Computed values

Calculations on Si0.9375Ge0.0625/Si on Si(001) with HSE06 + SOC yield an electron barrier from the first layer into the second of -0.0164 eV, a hole barrier from the first layer into the second of 0.0662 eV, a calculated first layer's gap of 1.07 eV and a calculated second layer's gap of 1.12 eV.

Calculations on I41/amd TiO2(112) on Fd-3m La2Sn2O7(100) with r²SCAN+rVV10 yield a work of separation of 1.46 J/m², a shortest distance across of 1.87 Å and an interface dipole of 1.16 eV.